formula; case; theory; remark; result
amorphous In-Zn-O with In:Zn = 1:2; "Zn atom (bonded to 4 O; 3.40 Å from the defect) at interstitial H (charge -1; as H on metal; nearest metals In at 1.9 Å, Zn at 2.0 Å, In at 2.2 Å, In at 3.2 Å and In at 3.2 Å)"; LAK on r2SCAN geometries; "such values missed their lab check; a learned potential made the glass; usually not the lowest form at this charge"; ⁶⁷Zn NQCC (C_Q) 5.0 MHz
amorphous Ga-Zn-O with Ga:Zn = 2:1; "Zn atom (neighbours O at 1.92, 2.12, 2.23 and 2.32 Å; H at 1.66 Å; nearest metal Ga at 2.90 Å; 1.66 Å from the defect) at interstitial H (charge -1; as H on metal; nearest metals Zn at 1.7 Å, Ga at 1.7 Å, Ga at 3.2 Å, Ga at 3.3 Å and Ga at 3.4 Å)"; HSE06 on r2SCAN geometries; "such values missed their lab check; a learned potential made the glass; usually not the lowest form at this charge; includes a lasting rearrangement of the glass"; "⁶⁷Zn NQCC (C_Q) -23.2 MHz; asymmetry ηQ of the quadrupole coupling tensor 0.70"
amorphous In-Zn-O with In:Zn = 1:5; "Zn atom (bonded to 4 O; 3.91 Å from the defect) at interstitial H (charge +1; as a hydroxyl; nearest metals Zn at 2.3 Å, Zn at 2.4 Å, Zn at 2.5 Å, Zn at 2.6 Å and Zn at 3.1 Å)"; LAK on r2SCAN geometries; "such values missed their lab check; a learned potential made the glass"; ⁶⁷Zn NQCC (C_Q) -19.3 MHz
amorphous Ga-Zn-O with Ga:Zn = 1:2; "Zn atom (bonded to 5 O; 3.25 Å from the defect) at interstitial H (charge -1; as a hydroxyl; nearest metals Zn at 2.4 Å, Zn at 2.4 Å, Ga at 2.5 Å, Zn at 2.9 Å and Zn at 3.1 Å)"; DFT-r2SCAN; "such values missed their lab check; a learned potential made the glass; metals trap two of the electrons, and in HSE06 such forms are almost never as stable as charge +1; includes a lasting rearrangement of the glass"; "⁶⁷Zn NQCC (C_Q) -11.2 MHz; asymmetry ηQ of the quadrupole coupling tensor 0.37"
non-crystalline In–Ga–Zn oxide with [In]:[Ga]:[Zn] = 1:3:6; "Zn atom (bonded to 4 O; 3.73 Å from the defect) (the higher in coupling of 2 such) at an O vacancy (charge 0; the missing O was bonded to 1 In, 1 Ga and 2 Zn; nearest metals Zn at 1.6 Å, Zn at 1.7 Å, In at 2.2 Å, Ga at 2.4 Å and Zn at 2.8 Å)"; HSE06 on r2SCAN geometries; "such values missed their lab check; a learned potential made the glass"; ⁶⁷Zn NQCC (C_Q) 21.5 MHz
amorphous In-Zn oxide (In:Zn = 1:3); "Zn atom (bonded to 3 O; to 4 O without the defect; 3.38 Å from the defect) at an O vacancy holding two H (charge +2; as one H on metal and a hydroxyl; the missing O was bonded to 4 Zn; nearest metals Zn at 1.9 Å, Zn at 1.9 Å, Zn at 2.1 Å, Zn at 3.2 Å and Zn at 3.4 Å)"; DFT-r2SCAN; "such values missed their lab check; a learned potential made the glass"; "⁶⁷Zn NQCC (C_Q) 54.0 MHz; asymmetry ηQ of the quadrupole coupling tensor 0.33"
amorphous Ga-Zn-O with Ga:Zn = 1:5; "Zn atom (bonded to 4 O; 3.03 Å from the defect) at an O vacancy holding one H (charge +1; as H on metal; the missing O was bonded to 4 Zn; nearest metals Zn at 1.8 Å, Zn at 1.9 Å, Zn at 2.6 Å, Zn at 2.7 Å and Zn at 3.1 Å)"; HSE06 on r2SCAN geometries; "such values missed their lab check; a learned potential made the glass"; ⁶⁷Zn NQCC (C_Q) 22.7 MHz
non-crystalline In–Ga–Zn oxide with [In]:[Ga]:[Zn] = 2:3:1; "Zn atom (bonded to 4 O; 3.40 Å from the defect) at interstitial H (charge -1; as a hydroxyl; nearest metals Ga at 2.6 Å, Ga at 2.6 Å, Ga at 2.8 Å, Ga at 3.4 Å and Zn at 3.4 Å)"; DFT-r2SCAN; "such values missed their lab check; a learned potential made the glass; it may ionize in a larger cell; metals trap two of the electrons, and in HSE06 such forms are almost never as stable as charge +1"; "⁶⁷Zn NQCC (C_Q) 17.2 MHz; asymmetry ηQ of the quadrupole coupling tensor 0.51"
amorphous In-Ga-Zn oxide (In:Ga:Zn = 1:1:2); "Zn atom (bonded to 4 O; 2.85 Å from the defect) at an O vacancy holding two H (charge +2; as one H on metal and a hydroxyl; the missing O was bonded to 1 In, 1 Ga and 2 Zn; nearest metals Zn at 2.0 Å, Zn at 2.0 Å, In at 2.2 Å, Ga at 2.4 Å and Zn at 3.4 Å)"; DFT-r2SCAN; "such values missed their lab check; a learned potential made the glass"; "⁶⁷Zn NQCC (C_Q) 30.7 MHz; asymmetry ηQ of the quadrupole coupling tensor 0.75"